Computed values

RhClF$_2$ + HF → RhF$_3$ + HCl (gas-phase protonolysis) / ωB97X-D3(BJ) / 298 K reaction entropy at 1 bar 6.3 J/(mol K) / ΔZPE_rxn -5.4 kJ/mol
the gas-phase reaction MoOCl4 + Si(CH3)(OSiH3)3 → Mo(OSi(OSiH3)3)(CH3)Cl4, second reactant: a molecular model of a methyl; surface modeled: a low-k organosilicate / ωB97X-D3(BJ) (remark: the new group bends back onto the metal, which a surface may not allow) / 298 K reaction entropy at 1 bar -196.1 J/(mol K) / ΔZPE_rxn 6.9 kJ/mol
the gas-phase ligand exchange HfHCl3 + SiH4 → HfH2Cl2 + SiH3Cl / ωB97X-D3(BJ) / 298 K reaction entropy at 1 bar 18.8 J/(mol K) / ΔZPE_rxn -0.9 kJ/mol
protonolysis reaction RuCl3I(g) + HI(g) → RuCl2I2(g) + HCl(g) / ωB97X-D3(BJ) (remark: a ground state's spin is unsure) / 298 K reaction entropy at 1 bar -2.4 J/(mol K) / ΔZPE_rxn 2.2 kJ/mol